Simulation summary

Within PET-OMat-S (machine-learned potential), Na_Ge (site 1 of 3) in triclinic CaGe2O5 (1 out of 8) is found to have a substitutional energy of 6.04 eV.
Cu substituting for Ni (3-fold site) in Ti4NbNi3Ge4 (Pm) (1 in 6) was studied in vdW-DF-cx (remark: doubtful: it includes the strain energy of another functional's geometry), where its substitutional energy equals 0.57 eV.
Pd_Nb in fergusonite YNbO4 (1 out of 8) was studied in PBEsol, where its substitutional energy equals 10.44 eV.
C_S in 2H-WS2 (1 out of 16) was studied in r2SCAN+D3(BJ), where its substitutional energy equals 3.86 eV.
Mg_Sn in Pd5SnGe (P4/mmm) (1 out of 4) was studied in PET-MAD-S 1.6 (machine-learned potential), where its substitutional energy equals -0.19 eV.
Cu_V in V2AlC MAX phase (1 out of 16) was studied in rMS-RPBEl (remark: doubtful: it includes the strain energy of another functional's geometry), where its substitutional energy equals 2.51 eV.
Cu_Au in HfAuN (R-3m) (1 out of 8) was studied in HSE06, where its substitutional energy equals 0.89 eV.
Within SevenNet-l3i5 (machine-learned potential), C substituting for N (site 1 of 3) in Al5BN3As3 (P3m1) (1 in 12) (remark: doubtful: it relaxed to a cell whose proportions differ from the given one's by over 8%) is found to have a substitutional energy of 1.68 eV.
Al_Zn in melilite-type Ca2ZnSi2O7 (1 out of 4) was studied in OFR2 (remark: doubtful: it includes the strain energy of another functional's geometry), where its substitutional energy equals -1.33 eV.
Bi_Te (site 1 of 4) in ordered In0.25Al0.75Te (P6_3mc) (1 out of 24) was studied in SevenNet-l3i5+D3(BJ) (machine-learned potential), where its substitutional energy equals 1.41 eV.
Lu substituting for Sn in fluorite-type PtSn2 (Fm-3m) (1 in 16) was studied in r²SCAN, where its substitutional energy equals -2.11 eV.
Sb_Hg in hexagonal HgO (1 out of 12) was studied in HSE06 (remark: doubtful: it includes the strain energy of another functional's geometry), where its substitutional energy equals -0.16 eV.
Within r2SCAN+D3(BJ)-ATM, As_S (site 2 of 3) in wurtz-stannite Ag2CdGeS4 (1 out of 16) (remark: doubtful: it includes the strain energy of another functional's geometry) is found to have a substitutional energy of 1.73 eV.
Sc_Sn in kesterite Cu2ZnSnSe4 (I-4) (1 out of 5) was studied in PBEsol, where its substitutional energy equals -2.30 eV.
Ca_Ba in BaLa2ZnO5 (I4/mcm) (1 out of 4) was studied in HSE06, where its substitutional energy equals 0.64 eV.
Pb_Nb in Nb3Ir (Pm-3n) (1 out of 24) was studied in PBEsol, where its substitutional energy equals 1.68 eV.
Within OFR2, As substituting for Sn (site 3 of 4) in MgLa2Sn9 (P4/mmm) (1 in 18) (remark: doubtful: it includes the strain energy of another functional's geometry) is found to have a substitutional energy of -0.05 eV.
Within r²SCAN, Cd_In (next to 3 Ag and 9 In) in Ag3In4Sn (P3m1) (1 out of 16) (remark: doubtful: the cells may differ in a second way, such as a distortion that only some of them made, so their differences needn't come from the stated change) is found to have a substitutional energy of -0.09 eV.
Ir_Ga in GaSb (1 out of 16) was studied in PET-OMat-S (machine-learned potential), where its substitutional energy equals 1.48 eV.
Within LDA, In substituting for Sn in Ti5Ga2Sn (Fmmm) (1 in 4) (remark: doubtful: it includes the strain energy of another functional's geometry) is found to have a substitutional energy of 0.82 eV.
Sn substituting for As (site 4 of 4) in In2GaPAs2 (Pm) (1 in 8) was studied in optB88-vdW (remark: doubtful: it includes the strain energy of another functional's geometry), where its substitutional energy equals 1.24 eV.
Within LDA+SOC, Ge substituting for Sb (next to 6 Zr) in HfZrBiSb (P-3m1) (1 in 8) is found to have a substitutional energy of -0.69 eV.
Zn_Al in InAlAsSb (R3m) (1 out of 7) was studied in r²SCAN, where its substitutional energy equals 0.92 eV.
Cl substituting for N in rock-salt HfN (Fm-3m) (1 in 27) was studied in SCAN+rVV10 (remark: doubtful: it includes the strain energy of another functional's geometry), where its substitutional energy equals 5.59 eV.
Sc_Ca in Sr3Ca2Sb3 (P6_3/mcm) (1 out of 8) was studied in HSE06 (remark: doubtful: it includes the strain energy of another functional's geometry), where its substitutional energy equals 1.17 eV.
Within PBEsol, Ti substituting for V in Ca3V2O8 (C2/m) (1 in 8) is found to have a substitutional energy of 1.46 eV.
Within r2SCAN+D3(BJ)+SOC, As_Se (8-fold site) in ZrSe2 (P4/nmm) (1 out of 16) is found to have a substitutional energy of 1.17 eV.
Ag substituting for Cu in CaCu2O3 (Pmmn) (1 in 16) was studied in BEEF-vdW (remark: doubtful: it includes the strain energy of another functional's geometry), where its substitutional energy equals 0.87 eV.
P_As (next to 1 As and 3 Pd) in IrPd3As8 (R-3) (1 out of 16) was studied in r²SCAN, where its substitutional energy equals -0.02 eV.
Within MACE-MPA-0 (machine-learned potential), Li_Si in Hf5Si3 (P6_3/mcm) (1 out of 12) is found to have a substitutional energy of 3.02 eV.
Fe_Ni in Zr2NiGe2 (C2/m) (1 out of 6) was studied in r²SCAN, where its substitutional energy equals 1.19 eV.
Within BLYP, Sr_Y in YFeC (P4_2/mmc) (1 out of 8) (remark: doubtful: it includes the strain energy of another functional's geometry) is found to have a substitutional energy of 1.99 eV.